Computed values

Crystal; Symmetry; Theory; Result
CsLi2TaS4; I-42m; PET-MAD-S 1.6 (machine-learned potential); "single-crystal elastic constant C44 6.54 GPa; maximum phonon frequency at Γ (simulation cell) 427.4 cm⁻¹; Poisson's ratio νH in the Hill approximation 0.339; speed of sound (longitudinal, polycrystalline) 3.275 km s⁻¹; transverse sound velocity vt of the polycrystalline aggregate 1.615 km s⁻¹; θD from the mean sound velocity 181.2 K"
BaTa2O6; P-31m; PET-OMat-S (machine-learned potential); "single-crystal elastic constant C44 26.88 GPa; Poisson's ratio νH in the Hill approximation 0.322; speed of sound (longitudinal, polycrystalline) 4.466 km s⁻¹; transverse sound velocity vt of the polycrystalline aggregate 2.289 km s⁻¹; θD from the mean sound velocity 302.1 K"
InSc3N2As2; P3m1; PET-MAD-S 1.6 (machine-learned potential); "single-crystal elastic constant C44 4.59 GPa; Poisson's ratio νH in the Hill approximation 0.430; speed of sound (longitudinal, polycrystalline) 4.800 km s⁻¹; transverse sound velocity vt of the polycrystalline aggregate 1.681 km s⁻¹; θD from the mean sound velocity 207.8 K"
Ga4Al2N3P3; P3m1; PET-OMAD-S (machine-learned potential); "single-crystal elastic constant C44 48.38 GPa; Poisson's ratio νH in the Hill approximation 0.289; empirically predicted hardness HV 8.356 GPa; speed of sound (longitudinal, polycrystalline) 6.596 km s⁻¹; transverse sound velocity vt of the polycrystalline aggregate 3.592 km s⁻¹; θD from the mean sound velocity 482.7 K"
CaAuAs; P63mc; SevenNet-l3i5 (machine-learned potential); "single-crystal elastic constant C44 16.67 GPa; Poisson's ratio νH in the Hill approximation 0.333; speed of sound (longitudinal, polycrystalline) 3.189 km s⁻¹; transverse sound velocity vt of the polycrystalline aggregate 1.596 km s⁻¹; θD from the mean sound velocity 187.8 K"
NaLi2SbBr6; R-3; PET-OMat-S (machine-learned potential); "single-crystal elastic constant C44 4.15 GPa; Poisson's ratio νH in the Hill approximation 0.277; speed of sound (longitudinal, polycrystalline) 2.456 km s⁻¹; transverse sound velocity vt of the polycrystalline aggregate 1.364 km s⁻¹; θD from the mean sound velocity 145.6 K"
defect chalcopyrite ZnGa2Te4; -; PET-OMAD-S (machine-learned potential); "single-crystal elastic constant C44 27.88 GPa; maximum phonon frequency at Γ (simulation cell) 212.6 cm⁻¹; Poisson's ratio νH in the Hill approximation 0.239; speed of sound (longitudinal, polycrystalline) 3.245 km s⁻¹; transverse sound velocity vt of the polycrystalline aggregate 1.900 km s⁻¹; θD from the mean sound velocity 202.9 K"
Hf2N2Se; P63/mmc; PET-OMAD-S (machine-learned potential); "single-crystal elastic constant C44 81.76 GPa; Poisson's ratio νH in the Hill approximation 0.289; speed of sound (longitudinal, polycrystalline) 5.061 km s⁻¹; transverse sound velocity vt of the polycrystalline aggregate 2.756 km s⁻¹; θD from the mean sound velocity 374.5 K"
NaLi2Bi; R3m; PBEsol; "single-crystal elastic constant C44 6.07 GPa; Poisson's ratio νH in the Hill approximation 0.198; speed of sound (longitudinal, polycrystalline) 2.853 km s⁻¹; transverse sound velocity vt of the polycrystalline aggregate 1.750 km s⁻¹; θD from the mean sound velocity 195.2 K"
NiSnGe; F-43m; optPBE-vdW; "single-crystal elastic constant C44 17.42 GPa; unscreened plasma energy averaged over polarisation directions 6.140 eV; ⟨ρλ⟩ (orientational average) 10.86 10⁻¹⁶ Ω m²; Poisson's ratio νH in the Hill approximation 0.377; speed of sound (longitudinal, polycrystalline) 3.965 km s⁻¹; transverse sound velocity vt of the polycrystalline aggregate 1.759 km s⁻¹"
Al4NAs2P; P3m1; PET-MAD-S 1.6 (machine-learned potential); "single-crystal elastic constant C44 41.65 GPa; Poisson's ratio νH in the Hill approximation 0.313; empirically predicted hardness HV 5.724 GPa; speed of sound (longitudinal, polycrystalline) 6.475 km s⁻¹; transverse sound velocity vt of the polycrystalline aggregate 3.380 km s⁻¹; θD from the mean sound velocity 422.4 K"
Al2ScGaN4; R3m; PET-OMAD-S+D3(BJ) (machine-learned potential); "single-crystal elastic constant C44 139.9 GPa; Poisson's ratio νH in the Hill approximation 0.214; speed of sound (longitudinal, polycrystalline) 9.464 km s⁻¹; transverse sound velocity vt of the polycrystalline aggregate 5.710 km s⁻¹; θD from the mean sound velocity 900.6 K"
La3Au3Bi2SbH3; R3; PET-OMAD-S (machine-learned potential); "single-crystal elastic constant C44 36.23 GPa; Poisson's ratio νH in the Hill approximation 0.322; speed of sound (longitudinal, polycrystalline) 3.120 km s⁻¹; transverse sound velocity vt of the polycrystalline aggregate 1.599 km s⁻¹; θD from the mean sound velocity 193.4 K"
In5GaAs6; P31m; PBEsol; "single-crystal elastic constant C44 22.79 GPa; Poisson's ratio νH in the Hill approximation 0.293; empirically predicted hardness HV 4.162 GPa; speed of sound (longitudinal, polycrystalline) 4.112 km s⁻¹; transverse sound velocity vt of the polycrystalline aggregate 2.225 km s⁻¹; θD from the mean sound velocity 245.9 K"
Ga5Al3P8; R3m; PET-OMAD-S (machine-learned potential); "single-crystal elastic constant C44 38.76 GPa; Poisson's ratio νH in the Hill approximation 0.267; empirically predicted hardness HV 6.652 GPa; speed of sound (longitudinal, polycrystalline) 6.320 km s⁻¹; transverse sound velocity vt of the polycrystalline aggregate 3.562 km s⁻¹; θD from the mean sound velocity 432.8 K"
Nb2PtAl3; P63/mmc; PET-OMat-S (machine-learned potential); "single-crystal elastic constant C44 93.90 GPa; Poisson's ratio νH in the Hill approximation 0.242; speed of sound (longitudinal, polycrystalline) 5.982 km s⁻¹; transverse sound velocity vt of the polycrystalline aggregate 3.489 km s⁻¹; θD from the mean sound velocity 458.6 K"